Computed values

RaBiO2Br (space group C2/m) | HSE06 | calculated smallest valence-to-conduction band separation at the same k-point: 4.65 eV